Calculated properties

Task: estimate the DFT (PBEsol) result for SnSi3Ge4 (space group I-42m) (remark: without LO-TO splitting).
Answer: highest phonon wavenumber at q = 0 (without LO–TO splitting) 401 cm⁻¹

Task: estimate the DFT (PBE) result for BiMn6Sn (space group P-6m2) (-3% biaxial strain in the (11-20) plane, other dimensions held).
Answer: mean NN distance 2.498 Å, min. Sn–1NN distance 2.711 Å and longest Sn–neighbour distance in the first coordination sphere 2.772 Å

Task: estimate the PBE0@PBE result for ordered W0.75Mo0.25O3 (space group P4) (+1% uniaxial strain along [001]).
Answer: calculated bandgap 3.02 eV

Task: estimate the DFT (PBEsol) result for a freestanding sheet of Se2SiTa2 (on the lattice of Ta2SiS2).
Answer: DOS within ~0.2 eV of E_F 0.324 states/eV per atom